PBE0-D4//rev-vdW-DF2 run on the sublimation 2 BeCl2(s) → Be2Cl4(g), chain structure, space group Ibam, 2 formula units per primitive cell (remark: the same calculation in rev-vdW-DF2 missed its lab check on differences between like compounds) finished: static sublimation energy (no vibrations) = 164.7 kJ/mol, sublimation enthalpy at 298 K = 160.8 kJ/mol
RPBE on rescaled r2SCAN geometries run on Cu [#225], W-S complex formed by replacing two Cu atoms with one W and one S, supercell with 108 lattice sites (remark: not checked against measurements; the interaction reaches far, so further shells and periodic images may matter; only an order of magnitude, with no vibrational entropy) finished: log10 of the equilibrium pairing constant (the pairs' concentration over the product of the lone atoms', all per host atom, in dilute solution at 100 °C) = 4.6, log10 of the equilibrium pairing constant (the pairs' concentration over the product of the lone atoms', all per host atom, in dilute solution at 400 °C) = 3.1
r2SCAN meta-GGA run on Ge [Fd-3m], ordered alloy with Sn on 1 of 2 Ge sites, neutral GeSn cell of symmetry F-43m, in shear on (111) along [11-2], other stresses relaxed finished: volume change (at 21% shear strain) = -0.9 %, volume change (at 24.5% shear strain) = -1.4 %, volume change (at 28% shear strain) = -2.0 %, volume change (at 31.5% shear strain) = -2.7 %
HSE06 hybrid DFT run on monoclinic HfO2 [#14], aluminum–nitrogen defect pair (AlHf–NO), charge +3, spin 1/2, on the O site with 3 Hf at a mean 2.08 Å, about C1 symmetry, nucleus: Hf with 7 O at 2.05 to 2.29 Å, 3.21 Å from the atom with the most spin (remark: the isotropic part lacks core polarization) finished: isotropic ¹⁷⁷Hf hyperfine coupling a = 27.4 MHz, axial ¹⁷⁷Hf hyperfine coupling b (A∥ = a + 2b) = 2.94 MHz
RPBE-D3//r2SCAN+rVV10 run on HfCp2Me2 adsorbed on Si(100)-(2×1), with one OH and one H on each dimer, and every OH on the same side of the row, molecular adsorption, coverage 0.85 nm⁻² (remark: not checked against measurements) finished: adsorption energy (negative if bound) = -0.73 eV
r2SCAN meta-GGA run on interstitial O in amorphous In-Ga-Zn oxide (In:Ga:Zn = 4:2:3), at a site where it rests at charge 0 as a peroxide ion, with O bonded to Ga at 1.96 Å, In at 2.19 Å, and O bonded to In at 2.09 Å, Zn at 2.19 Å, In at 2.64 Å (remark: a learned potential made the glass; not checked against measurements, and a related check on crystals missed; a single hole may be bound too weakly; one site in one model; includes a lasting rearrangement of the glass) finished: effective correlation energy U = 0.57 eV
scalar-relativistic PBE0 run on isolated neutral Si–Nb atom pair, state: lowest found, energy reference: free atoms (remark: not checked against measurements) finished: interaction energy (1.1 Å apart) = 68.27 eV, interaction energy (1.2 Å apart) = 43.03 eV, interaction energy (1.3 Å apart) = 26.98 eV, interaction energy (1.4 Å apart) = 16.68 eV, interaction energy (1.5 Å apart) = 9.988 eV, interaction energy (1.6 Å apart) = 5.332 eV
rev-vdW-DF2 run on CH3CHO on the mixed aluminum/cobalt-terminated CoAl (110) surface (remark: this method missed its lab check on binding energies) finished: harmonic free energy of adsorption at 10 Pa (200 °C) = -0.19 eV, harmonic free energy of adsorption at 10 Pa (300 °C) = 0.09 eV, harmonic free energy of adsorption at 10 Pa (400 °C) = 0.37 eV
HSE06 on r2SCAN+rVV10 geometries run on rock salt GaN with Ca on 4.17% of the cation sites and Ta on 2.08% of the cation sites, stress-free, one quasi-random Ga45Ca2TaN48 cell (remark: this method missed its lab check) finished: calculated band gap (counting any defect levels) = 1.8 eV
HSE06 hybrid DFT run on WO3 [P21/c], Si on O's site, on the 4e site with 2 W neighbours at a mean 1.97 Å (remark: this charge state isn't settled) finished: distance from the Si atom to its nearest neighbour, O (charge +4) = 1.62 Å, displacement of the Si atom from the lattice site (charge +4) = 1.47 Å, distance from the Si atom to its nearest neighbour, O (charge +3) = 1.62 Å, displacement of the Si atom from the lattice site (charge +3) = 1.42 Å
PBEsol + Boltzmann transport with a constant mean free path run on Al2Ni6Y3 [#229], relaxed using the r2SCAN functional (remark: the same calculation in r2SCAN missed its lab check; the mean Hall coefficient's sign depends on the scattering that is assumed) finished: ordinary weak-field Hall coefficient at 295 K (negative if electron-like) = 4.06 ×10⁻¹⁰ m³/C
ωB97M-V//ωB97X-D3(BJ) run on gas-phase dissociation Mo(SiMe3)F5⁻ (in loosely held pieces) → Mo(SiMe3)F4 + F⁻ (remark: not checked against measurements; spin-contaminated; lacks the spin-orbit correction) finished: dissociation energy at 0 K = 4.17 eV
HSE06 on r2SCAN geometries run on 3C-SiC (F-43m) with As on 6.25% of the C sites (3.0×10²¹ cm⁻³), periodic array of neutral dopants, at the undoped r2SCAN lattice, no spin-orbit coupling (remark: not checked against measurements) finished: Fermi level above the conduction band edge (undoped host with as many electrons in jellium) = 1.017 eV
HSE06 on r2SCAN geometries run on low-density amorphous InGaZnO4 (4.75 g/cm³), Zn atom (bonded to 3 O; to 4 O without the defect; 3.85 Å from the defect) at an O vacancy (charge 0; the missing O was bonded to 1 In and 3 Zn; nearest metals Zn at 1.6 Å, In at 1.6 Å, Zn at 2.3 Å, Zn at 3.0 Å and Zn at 3.1 Å) (remark: such values missed their lab check; a learned potential made the glass; includes a lasting rearrangement of the glass) finished: quadrupole coupling C_Q of ⁶⁷Zn = 62.1 MHz
rev-vdW-DF2 run on the reaction IrF2* → IrF* + F* on Ir(211) (remark: this method puts whole depositions too far uphill) finished: reaction energy (each species adsorbed separately) = -0.81 eV
RPA+rSE@PBEsol//r2SCAN+rVV10 run on SiH4 adsorbed on a bare MgO(100) slab, molecular adsorption, coverage 0.71 nm⁻² (remark: not checked against measurements; probably bound too strongly, as single excitations are large) finished: adsorption energy (negative if bound) = -0.31 eV